Simulation summary

At the r2SCAN meta-GGA level, ZrMn2BC (#63) shows a colour CIELAB (L*) of 79, a colour CIELAB (a*) of 0.00, a colour CIELAB (b*) of 3 and a colour CIELAB (C*) of 3.
According to r2SCAN+rVV10, Ca4Bi2Sb (#122) has a colour CIELAB (L*) of 66, a colour CIELAB (a*) of -4, a colour CIELAB (b*) of -7 and a colour CIELAB (C*) of 9.
At the r2SCAN meta-GGA level, Ca4AgAuN (#63) shows a colour CIELAB (L*) of 74, a colour CIELAB (a*) of -15, a colour CIELAB (b*) of 28 and a colour CIELAB (C*) of 31.
According to r2SCAN meta-GGA, La3CO2 (#70) has a colour CIELAB (L*) of 52, a colour CIELAB (a*) of -1, a colour CIELAB (b*) of 10 and a colour CIELAB (C*) of 10.
According to r2SCAN meta-GGA, HfZr2Pt2 (#127) has a colour CIELAB (L*) of 80, a colour CIELAB (a*) of -1, a colour CIELAB (b*) of 10 and a colour CIELAB (C*) of 10.
According to r2SCAN meta-GGA, ScGaAl6 (#65) has a colour CIELAB (L*) of 90, a colour CIELAB (a*) of -1, a colour CIELAB (b*) of -1 and a colour CIELAB (C*) of 1.
According to r2SCAN meta-GGA, ScAg2 (#63) has a colour CIELAB (L*) of 74, a colour CIELAB (a*) of 5, a colour CIELAB (b*) of 3 and a colour CIELAB (C*) of 6.
According to r2SCAN meta-GGA, MgHfIrCu (F-43m) has a colour CIELAB (L*) of 69, a colour CIELAB (a*) of 3, a colour CIELAB (b*) of 1 and a colour CIELAB (C*) of 3.
According to r2SCAN meta-GGA, ScTi2ZnN (#123) has a colour CIELAB (L*) of 76, a colour CIELAB (a*) of -2, a colour CIELAB (b*) of -1 and a colour CIELAB (C*) of 2.
According to r2SCAN meta-GGA, CoSnAs (#14) has a colour CIELAB (L*) of 79, a colour CIELAB (a*) of 3, a colour CIELAB (b*) of -1 and a colour CIELAB (C*) of 3.
At the r2SCAN meta-GGA level, TaRhP (#62) shows a colour CIELAB (L*) of 77, a colour CIELAB (a*) of 1, a colour CIELAB (b*) of 2 and a colour CIELAB (C*) of 3.
At the r2SCAN meta-GGA level, YSc2SnC (#123) shows a colour CIELAB (L*) of 72, a colour CIELAB (a*) of 0.00, a colour CIELAB (b*) of 3 and a colour CIELAB (C*) of 3.
According to r2SCAN meta-GGA, YMgRu (#189) has a colour CIELAB (L*) of 83, a colour CIELAB (a*) of 1, a colour CIELAB (b*) of 0.00 and a colour CIELAB (C*) of 1.
At the r2SCAN meta-GGA level, CaIrPtSi2 (#119) shows a colour CIELAB (L*) of 77, a colour CIELAB (a*) of -1, a colour CIELAB (b*) of 15 and a colour CIELAB (C*) of 15.
According to r2SCAN meta-GGA, Sc2AuAl (#123) has a colour CIELAB (L*) of 74, a colour CIELAB (a*) of -2, a colour CIELAB (b*) of 4 and a colour CIELAB (C*) of 5.
At the r2SCAN meta-GGA level, SrMnAs2 (#129) shows a colour CIELAB (L*) of 63, a colour CIELAB (a*) of 0.00, a colour CIELAB (b*) of 0.00 and a colour CIELAB (C*) of 0.00.
At the r2SCAN meta-GGA level, NaSr3Mg8 (#160) shows a colour CIELAB (L*) of 91, a colour CIELAB (a*) of -2, a colour CIELAB (b*) of 10 and a colour CIELAB (C*) of 10.
At the r2SCAN+rVV10 level, CaSn2Sb2 (#63) shows a colour CIELAB (L*) of 87, a colour CIELAB (a*) of 0.00, a colour CIELAB (b*) of 4 and a colour CIELAB (C*) of 4.
According to r2SCAN meta-GGA, Sr2Ca2In2N (I41/amd) has a colour CIELAB (L*) of 73, a colour CIELAB (a*) of 1, a colour CIELAB (b*) of -2 and a colour CIELAB (C*) of 3.
At the r2SCAN meta-GGA level, Mg7Ga2 (P-31m) shows a colour CIELAB (L*) of 95, a colour CIELAB (a*) of 0.00, a colour CIELAB (b*) of -1 and a colour CIELAB (C*) of 1.
According to r2SCAN meta-GGA, BaRh3In2 (#191) has a colour CIELAB (L*) of 80, a colour CIELAB (a*) of -6, a colour CIELAB (b*) of 12 and a colour CIELAB (C*) of 13.
At the r2SCAN meta-GGA level, MnNiSb2 (#164) shows a colour CIELAB (L*) of 81, a colour CIELAB (a*) of 0.00, a colour CIELAB (b*) of 7 and a colour CIELAB (C*) of 7.
At the r2SCAN meta-GGA level, TaNbW (#12) shows a colour CIELAB (L*) of 78, a colour CIELAB (a*) of 1, a colour CIELAB (b*) of 2 and a colour CIELAB (C*) of 2.
At the r2SCAN+rVV10 level, Ac3SiSe2 (#71) shows a colour CIELAB (L*) of 56, a colour CIELAB (a*) of 0.00, a colour CIELAB (b*) of -3 and a colour CIELAB (C*) of 3.
At the r2SCAN meta-GGA level, SrIr2Al5 (#71) shows a colour CIELAB (L*) of 77, a colour CIELAB (a*) of 8, a colour CIELAB (b*) of 8 and a colour CIELAB (C*) of 11.
At the r2SCAN meta-GGA level, NdRu3B2 (#191) shows a colour CIELAB (L*) of 73, a colour CIELAB (a*) of 8, a colour CIELAB (b*) of 1 and a colour CIELAB (C*) of 8.
According to r2SCAN meta-GGA, HfZr2NbN (#123) has a colour CIELAB (L*) of 79, a colour CIELAB (a*) of 2, a colour CIELAB (b*) of 4 and a colour CIELAB (C*) of 4.
At the r2SCAN meta-GGA level, ScHfZn4 (#216) shows a colour CIELAB (L*) of 82, a colour CIELAB (a*) of -1, a colour CIELAB (b*) of 17 and a colour CIELAB (C*) of 17.
At the r2SCAN meta-GGA level, ScAgAu2 (#59) shows a colour CIELAB (L*) of 79, a colour CIELAB (a*) of 0.00, a colour CIELAB (b*) of 15 and a colour CIELAB (C*) of 15.
At the r2SCAN meta-GGA level, YbCdGe (#189) shows a colour CIELAB (L*) of 80, a colour CIELAB (a*) of -2, a colour CIELAB (b*) of 1 and a colour CIELAB (C*) of 2.
At the r2SCAN meta-GGA level, Mg5RhPt4 (P4/mmm) shows a colour CIELAB (L*) of 86, a colour CIELAB (a*) of 1, a colour CIELAB (b*) of 6 and a colour CIELAB (C*) of 6.
According to r2SCAN meta-GGA, Th2Cd3Sn3 (#47) has a colour CIELAB (L*) of 83, a colour CIELAB (a*) of -1, a colour CIELAB (b*) of 5 and a colour CIELAB (C*) of 5.